Calculated properties

At the r2SCAN+rVV10 shifted to the HSE06 gap level, C₁₆H₁₂CdN₁₀O₆ (space group P1̄) shows a reciprocal dispersive power of 9.9. According to r2SCAN+rVV10 shifted to the HSE06 gap, RaCl₄ (space group C2/m) has a reciprocal dispersive power of 14.